Calculated properties

## BaAgP (P63/mmc), (11-20) surface, 4.4 Å film
r2SCAN+SOC results
surface energy: 0.7 J/m²